Computed values

formula; symmetry; case; theory; remark; surface energy [J/m²]
(001)-oriented Zr2N surface; I41/amd; d_slab = 4.8 Å; DFT (PBEsol); -; 1.80
(001)-oriented ScNiAl2 surface; Cmcm; d_slab = 10.0 Å; DFT (PBEsol); -; 2.12
(10-10)-oriented CoAl6Ge2 surface; P-62m; d_slab = 11.5 Å; r2SCAN+rVV10; doubtful: it includes the strain energy of another functional's geometry; 0.95
(010)-oriented Ag2InSe2S surface; Cc; d_slab = 12.5 Å; DFT (PBEsol); -; 0.40
(001)-oriented Mg5Rh6Cu surface; Immm; d_slab = 6.5 Å; HSE06 hybrid DFT; doubtful: it includes the strain energy of another functional's geometry; 1.79
Zr6B2CS3; C2/m; (100) surface, 22.5 Å film; PET-OMat-S (machine-learned potential); -; 1.09
(11-20)-oriented ZrPtGe surface; P63mc; d_slab = 8.6 Å; r2SCAN+SOC; -; 1.95
vacancy-ordered double perovskite Cs2HfBr6; Fm-3m; (111) surface, 18.7 Å film; r2SCAN meta-GGA; -; 0.08
(110)-oriented HfTi4MoN6 surface; C2/m; d_slab = 8.6 Å; DFT (PBEsol); -; 2.25
U2Co3Si; P63/mmc; (10-10) surface, 13.1 Å film; optPBE-vdW; doubtful: it includes the strain energy of another functional's geometry; 2.23
(11-20)-oriented KScSeTe surface; R3m; d_slab = 8.2 Å; r2SCAN meta-GGA; -; 0.43
(11-20)-oriented Y4RuCu2Zn surface; R-3m; d_slab = 7.3 Å; MACE-MPA-0 (machine-learned potential); -; 0.99